Computed values

rhombohedral Mg2SeTe [R3m, rhombohedral] was studied in r²SCAN, where its bulk modulus B equals 42 GPa.
tetragonal In2PAs [P-4m2, tetragonal] was studied in GGA-PBEsol, where its bulk modulus B equals 61 GPa.
Within PET-OMat-S (machine-learned potential), monoclinic Ni4GeSi3 [Pm, monoclinic] is found to have a bulk modulus B of 156 GPa.
cubic zirconium monogermanide [Fm-3m, cubic] was studied in GGA-PBE, where its bulk modulus B equals 110 GPa.